Calculations on perovskite SrZrO3 with 1 Na for Sr and 1 F for O in 8 formula units (lowest arrangement found, stress-free, space group Pm, pseudocubic axes a ≤ b ≤ c, single domain at 0 K and fixed strain) with r2SCAN+rVV10 with PBEsol's Born charges and ε∞ (remark: not checked against measurements; the cell is polar, so this may be a frozen ferroelectric's response; its force constants are noisier than usual) yield an induced polarization along the a axis at 1 MV/cm for the softer field polarity of 3.04 μC cm⁻² and an energy storage density at 1 MV/cm along the a axis, in the softer sense of 1.53 J/cm³.